First-principles data

r²SCAN+rVV10 gives the P21/c monoclinic phase of Hf0.5Zr0.5O2 with Te dopants occupying 6.25% of cation sites (stress-free, one quasi-random Hf15Zr15Te2O64 cell) a Te effective coordination number of 4.0, a mean bond length at Te sites of 2.023 Å, a Hf effective coordination number of 6.7, a mean bond length at Hf sites of 2.131 Å, a Zr effective coordination number of 6.7 and a mean bond length at Zr sites of 2.142 Å. r²SCAN+rVV10 gives monoclinic (P21/c) ZrO2 with Te on 12.5% of the cation sites (stress-free, one quasi-random Zr28Te4O64 cell) a Te effective coordination number of 4.2, a mean bond length at Te sites of 2.036 Å, a Zr effective coordination number of 6.7, a mean bond length at Zr sites of 2.147 Å, an O effective coordination number of 3.3 and a mean bond length at O sites of 2.139 Å.